First-principles data

LaOs2/4H-SiC(000-1) interface | r²SCAN | interface energy: 1.34 J/m²